DFT results

| Crystal | Case | Method | Remark | Electron affinity E_vac − E_C (bulk E_C, avg. of both faces) [eV] |
|---|---|---|---|---|
| a free-standing (111) film of 3 cation layers cut from cubic (Fm-3m) HfO2 | bare, held to its symmetry | one-shot HSE06 on r2SCAN+rVV10 orbitals and geometries | not checked against measurements; keeps its phase only while its symmetry is held; the k-mesh can miss a band edge | 2.39 |
| a free-standing (001) film of 5 cation layers cut from brookite (Pbca) TiO2 | indexed on a 9.2 × 5.4 × 5.1 Å cell, bare | r2SCAN+rVV10 | not checked against measurements; the k-mesh can miss a band edge | 4.76 |